DFT results

r2SCAN+U predicts that Na₅Fe₃As₂O₁₀ (space group P1) has a magnetization M of 0.00 μB/atom.